When gaseous FeBr2(CO)4 (name: dibromotetracarbonyliron) is calculated with ωB97X-D3(BJ), the zero-point vibrational energy (ZPVE) is 0.994 eV.

We ran ωB97X-D3(BJ) on gaseous AlCl2(AsH3)⁻ (singlet, in loosely held pieces, anion of: (arsine)dichloroaluminium) and found that its zero-point vibrational energy (ZPVE) is 0.700 eV, its lowest normal-mode frequency (harmonic) is 38 1/cm and its highest harmonic vibrational frequency is 2314 1/cm.